Within transition-state theory on HSE06-D3(BJ)//r2SCAN+rVV10, the reaction O-H* + HfCp(OMe)3 → O-Hf(OMe)3* + CpH (HfCp(OMe)3 = (cyclopentadienyl)trimethoxohafnium) at a full inhibitor layer of acetic acid (bound by AcOH + OH* → C2H3O2* + H2O; 6.7 per nm²), less one molecule per cell, on amorphous HfO2 with 6.7×10¹⁴ OH/cm² (cell footprint 1.19 nm², gas pressure set to 10 Pa) (remark: not checked against measurements; a surface atom is drawn up, over an unknown barrier; an unconfirmed saddle; one patch of a glass that a learned potential made; with estimated vibrations) is found to have a log10 of the net rate per site in s⁻¹, ignoring competing reactions (150 °C) of -18.7, a log10 of the net rate per site in s⁻¹, ignoring competing reactions (250 °C) of -16.5 and a log10 of the net rate per site in s⁻¹, ignoring competing reactions (350 °C) of -15.0.
A full inhibitor layer of iodoethane (bound by EtI → C2H5* + I*) on clean TiN(100) (surface cell area 1.78 nm², 1.7 molecules nm⁻²) was studied in RPBE//r2SCAN+rVV10 (remark: r2SCAN+rVV10 missed its lab check on layers' densities and losses; its electronic state is in doubt), where its mean reaction energy per molecule equals -0.73 eV.